Computed values

When ZnTiNb2O8 in P2 is calculated with G₀W₀@r2SCAN (with r2SCAN's spin-orbit coupling added), the calculated lowest direct energy gap at the G0W0 level including spin–orbit interaction is 4.39 eV and the calculated offset of the smallest direct gap above the band gap in G0W0 with SOC is 0.06 eV.

We ran G₀W₀@r2SCAN (with r2SCAN's spin-orbit coupling added) on Ga2AlAsTe3 in Cm and found that its calculated lowest direct energy gap at the G0W0 level including spin–orbit interaction is 1.07 eV and its calculated offset of the smallest direct gap above the band gap in G0W0 with SOC is 0.00 eV.

We ran G₀W₀@r2SCAN (with r2SCAN's spin-orbit coupling added) on ordered Cd0.25Zn0.75Se in P-43m and found that its calculated lowest direct energy gap at the G0W0 level including spin–orbit interaction is 2.30 eV and its calculated offset of the smallest direct gap above the band gap in G0W0 with SOC is 0.00 eV.

We ran G₀W₀@r2SCAN (with r2SCAN's spin-orbit coupling added) on MgHfO3 in R3c and found that its calculated lowest direct energy gap at the G0W0 level including spin–orbit interaction is 7.64 eV and its calculated offset of the smallest direct gap above the band gap in G0W0 with SOC is 0.00 eV.

We ran G₀W₀@r2SCAN (with r2SCAN's spin-orbit coupling added) on silicon monoselenide in Cmc2_1 and found that its calculated lowest direct energy gap at the G0W0 level including spin–orbit interaction is 1.45 eV and its calculated offset of the smallest direct gap above the band gap in G0W0 with SOC is 0.09 eV.

When Sr6ZrO8 in Fm-3m is calculated with G₀W₀@r2SCAN (with r2SCAN's spin-orbit coupling added), the calculated lowest direct energy gap at the G0W0 level including spin–orbit interaction is 6.00 eV and the calculated offset of the smallest direct gap above the band gap in G0W0 with SOC is 0.00 eV.

When tetraindium tritelluride in Pnnm is calculated with G₀W₀@r2SCAN (with r2SCAN's spin-orbit coupling added), the calculated lowest direct energy gap at the G0W0 level including spin–orbit interaction is 0.55 eV and the calculated offset of the smallest direct gap above the band gap in G0W0 with SOC is 0.00 eV.

When AgAlSnTe4 in I-4 is calculated with G₀W₀@r2SCAN (with r2SCAN's spin-orbit coupling added), the calculated lowest direct energy gap at the G0W0 level including spin–orbit interaction is 1.51 eV and the calculated offset of the smallest direct gap above the band gap in G0W0 with SOC is 0.21 eV.